DFT results

According to r2SCAN, Pt₅InGa (P4/mmm, No. 123) has an electron occupation of the 4s subshell per gallium atom of 1.2, an occupied Ga 4s band center relative to the Fermi level of -7.31 eV, an electron occupation of the 4p subshell per gallium atom of 2.3 and an occupied Ga 4p band center relative to the Fermi level of -3.79 eV. According to r2SCAN, SmRhIn₂ (Cmcm, No. 63) has an unscreened Drude ħω_p of 4.10 eV, a lowest principal unscreened plasma frequency of 3.81 eV, an energy of the lowest-lying plasmon of 12.52 eV, a solar absorptivity of the opaque material of 44 %, a visible transmittance T_vis at a film thickness of 10 nm of 25 % and a hyperbolic bandwidth of 0.00 eV.